{"compound": "CHOH(ads) on I-precovered Mo(110) with an I areal density of 5.3 × 10^14 cm⁻²", "system": "supercell area of 1.12 nm²", "method": "rev-vdW-DF2", "remark": "this method missed its lab check on clean surfaces", "ΔE_form with CH4, H2O and H2 gases as the energy reference [eV]": 1.61}
{"compound": "vacant O site in amorphous In–Ga–Sn oxide (In:Ga:Sn = 1:1:1)", "system": "mean over sites, Fermi level at the conduction band minimum, against ½O2", "method": "DFT-r2SCAN", "remark": "a learned potential made the glass; not checked against measurements; some of its traps are shallow in r2SCAN, and may ionise in a larger cell", "defect formation energy, q = 0 [eV]": 3.27}